{"formula": "HfZrO₄", "sg": "No. 7", "case": "interstitial H atom neighboring an Al-for-Zr substitution, atomically ordered alloy, global-minimum geometry for each charge state q", "xc": "HSE06", "remark": "not checked against measurements", "(0/-2) charge transition level above the VBM at -1.5% hydrostatic volume change [eV]": 4.435, "(0/-2) charge transition level above the VBM at +1.5% hydrostatic volume change [eV]": 4.392, "(0/-2) charge transition level above the VBM at -2% biaxial strain in the (001) plane [eV]": 4.370, "(0/-2) charge transition level above the VBM at +2% biaxial strain in the (001) plane [eV]": 4.397, "thermodynamic transition level ε(0/-2) relative to the valence band maximum, uniaxial stress along [100] giving -1% strain [eV]": 4.376, "thermodynamic transition level ε(0/-2) relative to the valence band maximum, uniaxial stress along [100] giving +1% strain [eV]": 4.444}
{"formula": "the gas-phase reaction Sn(acac)2 → Sn(acac) + acac", "case": "acac: acetylacetonato", "xc": "ωB97M-V//PBE0-D3(BJ)", "remark": "not checked against measurements", "reaction enthalpy for bond cleavage at 298 K [kJ/mol]": 351.5, "Gibbs energy change on reaction at 298 K and 1 bar [kJ/mol]": 288, "Gibbs energy change on reaction at 500 K and 1 bar [kJ/mol]": 244, "Gibbs energy change on reaction at 700 K and 1 bar [kJ/mol]": 201}
{"formula": "clean Si(001)-2×1 with rebonded SB steps", "case": "reaction SiH2(g) → SiH2* (addition to dangling bonds; the Si atom bridges the two sites) at two neighbouring rebonded atoms at a step's foot (bare Si and bare Si), 4.73 nm² cell", "xc": "HSE06-D3(BJ)//r²SCAN+rVV10", "remark": "not checked against measurements; a structure isn't fully relaxed; the steps were kept buckled, though a level form with spins is lower in some methods", "ΔE_rxn from the separated reactants to the product [eV]": -4.00}
{"formula": "gas-phase ion-pair formation e⁻ + TaF5(SMe2) → TaF4(SMe2)⁺ + F⁻ + e⁻", "xc": "B2GP-PLYP-D3(BJ)//ωB97X-D3(BJ)", "remark": "not checked against measurements", "0 K thermochemical threshold energy [eV]": 9.21}
{"formula": "titanium-doped Hf₀.₅Zr₀.₅O₂, orthorhombic, space group Pbcn (No. 60), 6.25% cation-site doping", "case": "polar-phase (111) in-plane lattice, ε∥ = +3%, this phase in its lowest-energy epitaxial orientation, single quasirandom Hf₁₅Zr₁₅Ti₂O₆₄ supercell", "xc": "r²SCAN+rVV10", "ECN(Ti)": 5.5, "average length of bonds to Ti [angstrom]": 1.965, "ECN(Hf)": 5.8, "average length of bonds to Hf [angstrom]": 2.088, "ECN(Zr)": 5.8, "average length of bonds to Zr [angstrom]": 2.106}
{"formula": "sinoite (Si₂N₂O)", "case": "Si monovacancy, spin magnetic moments of 1 and 0 μB in charge states -1 and -2, respectively, metastable in charge state -1", "xc": "HISS", "remark": "one charge is never the lowest (negative U); from an extrapolated curve; such barriers missed their lab check, and real ones can be far lower", "Eb,p (classical, CC diagram, q = -2 before capture) [eV]": 0.60}
{"formula": "gas-phase reaction Sn(OiPr)2 → Sn(OH)(OiPr) + propene", "xc": "PBE0-D3(BJ)", "remark": "not checked against measurements", "enthalpy change of the reaction at 298 K [kJ/mol]": 67.2, "reaction entropy at 298 K and 1 bar [J/(mol K)]": 176}
{"formula": "zinc-blende SiGe", "case": "N-for-Si substitution, an ordered alloy, charge 0, spin 1/2, about Td symmetry, nucleus: Ge with 4 Si at 2.40 to 2.43 Å, 4.1 Å from the atom with the most spin, mean of 12 alike", "xc": "PBEsol on HSE06 geometries", "Voronoi atomic spin population ρ [electrons]": 0.012}
{"formula": "gaseous GaMe(nPr)⁻", "case": "singlet, anion of: methyl(propyl)gallium", "xc": "ωB97X-D3(BJ)", "distance from central Ga to ligand C [angstrom]": 2.093, "∠C–Ga–C [degrees]": 95}
{"formula": "the gas-phase dissociative electron attachment e⁻ + AlMe(NMe2)2 → Al(NMe2)2 + CH3⁻", "xc": "r²SCAN-D4//ωB97X-D3(BJ)", "remark": "not checked against measurements", "0 K thermochemical threshold energy [eV]": 3.43}
{"formula": "wurtzite AlN with Mg on 16.7% of the cation sites and Hf on 16.7% of the cation sites", "case": "stress-free, one quasi-random Al32Mg8Hf8N48 cell", "xc": "r2SCAN", "remark": "not checked against measurements", "lattice parameter a [angstrom]": 3.239, "c lattice parameter [angstrom]": 5.046}
{"formula": "amorphous oxide with a metal composition of In:Ga:Zn = 1:1:2", "case": "O atom (neighbours Ga at 1.88 Å (which has 4 O), Zn at 1.96 Å (3 O), Zn at 2.06 Å (4 O), Zn at 2.17 Å (4 O); 2.98 Å from the defect) at an O vacancy holding one H (charge -1; as H on metal; the missing O was bonded to 1 In, 1 Ga and 2 Zn; nearest metals Zn at 2.0 Å, Ga at 2.0 Å, In at 2.1 Å, Zn at 2.3 Å and Zn at 3.4 Å)", "xc": "LAK ΔSCF on r²SCAN geometries", "remark": "not checked against measurements; a learned potential made the glass; it may ionize in a larger cell; metals trap two of the electrons, and in HSE06 such forms are almost never as stable as charge +1; without the cell's charged background, about 0.2 eV higher per unit of positive charge", "core-electron binding energy shift ΔCEBE of O 1s from the O mean in the defect-free film [eV]": 0.68}
{"formula": "gaseous Sn(hmds)", "case": "name: (bis(trimethylsilyl)amido)tin", "xc": "binary-encounter-Bethe (BEB) theory on Hartree-Fock orbitals with an ωB97M-V threshold", "remark": "not checked against measurements", "total cross section for ionization by electron impact at 50 eV [Å²]": 28.7, "total cross section for ionization by electron impact at 70 eV [Å²]": 29.8, "total cross section for ionization by electron impact at 100 eV [Å²]": 28.4, "total cross section for ionization by electron impact at 200 eV [Å²]": 21.8, "total cross section for ionization by electron impact at 500 eV [Å²]": 12.5, "total cross section for ionization by electron impact at 1000 eV [Å²]": 7.47}
{"formula": "substitutional As at the Si site 3.0 Å below the Co/Si-terminated CoSi(100) surface", "xc": "r²SCAN+rVV10 on rescaled rev-vdW-DF2 geometries", "remark": "the same calculation in rev-vdW-DF2 missed its lab check on pure metals; the slab may have a lower magnetic state", "E_seg (vs. equivalent site 4.4 Å deep, negative when this site is preferred) [eV]": -0.10}
{"formula": "molybdenum replacing one host atom in the outermost plane of the palladium (111) surface", "xc": "rev-vdW-DF2", "vertical position of Mo above the clean surface's outermost atoms [angstrom]": -0.26, "distance of Mo from the ideal lattice position [angstrom]": 0.26, "distance between Mo and the closest Pd atom [angstrom]": 2.54, "Mo Bader charge [e]": 1.02, "max. host atom displacement [angstrom]": 0.08}
{"formula": "the gas-phase reaction Ir(hfac)(C2H4)2 + H2 → IrH(C2H4)2 + Hhfac", "case": "hfac: hexafluoroacetylacetonato", "xc": "ωB97M(2)//PBE0-D3(BJ)", "remark": "not checked against measurements; the saddle lies below the separated products; oxidative addition wasn't searched", "HTS − ΣH(separated reactants) at 298 K, one step [kJ/mol]": 113.4}